Calculated properties

crystal, symmetry, method, remark, static dielectric constant, experiment
monoclinic MgPd2F8, C2/m, r2SCAN and HSE06, -, 6.2, -
Sr5P3F, P63/mcm, r2SCAN and r2SCAN+rVV10, has imaginary modes, 40.4, -
MnZrSnO6, P42nm, r2SCAN+U and HSE06, -, 19.7, -
rock-salt manganese monotelluride, -, r2SCAN+rVV10 and HSE06, -, 25.5, "MnTe (hexagonal, P63/mmc): static permittivity = 19.3 (single crystal, 300 K, unpolarised light, Kramers-Kronig of IR reflectance)"
β-sodium metagallate, -, r²SCAN, -, 6.2, -
ZnGa2Te3Se, P1, r2SCAN and r2SCAN+rVV10, -, 11.3, -
langasite-type Ba3Co3(TeO6)(PO4)2, -, r2SCAN+U and HSE06, -, 11.0, -
tetragonal holmium digermanate, P41212, r²SCAN, -, 10.7, -
fairfieldite (Ca2Mn(PO4)2·2H2O), -, r2SCAN+U and HSE06, -, 8.1, -
triclinic SrMo2(PO4)3, P-1, r2SCAN+U and HSE06, -, 9.5, -
clinopyroxene NaGe2VO6, -, r2SCAN+U and HSE06, -, 9.1, -
monoclinic dirubidium oxalate, P21/c, r²SCAN, -, 5.9, -
monoclinic Mn3Ga2O8, C2/m, r2SCAN+U and HSE06, -, 11.3, -
orthorhombic K2AuP, Cmcm, r2SCAN and r2SCAN+rVV10, -, 11.2, -
CaMnTi(PO4)3, Cc, r2SCAN+U and HSE06, -, 10.9, -
orthorhombic ordered BaSe0.25S0.75, Cmmm, r2SCAN and r2SCAN+rVV10, -, 12.6, -
rhombohedral CaZrN2, R-3m, r²SCAN, -, 77.7, -
orthorhombic GeSbSe, Pnna, r2SCAN and r2SCAN+rVV10, -, 13.4, -
K3As, P63/mmc, r2SCAN and r2SCAN+rVV10, -, 11.8, -
monoclinic Cu2NiSiO5, C2/m, r2SCAN+U and HSE06, -, 7.7, -
Sr2InMoO6, P21/c, r2SCAN+U and HSE06, -, 22.5, -
NaClO2·3H2O, P-1, r2SCAN and r2SCAN+rVV10, -, 4.0, -
cryolite-type sodium hexafluorovanadate(III), -, r2SCAN+U and HSE06, -, 6.9, -
monoclinic MgTiO(BO3), P21/c, r2SCAN+U and HSE06, -, 11.4, -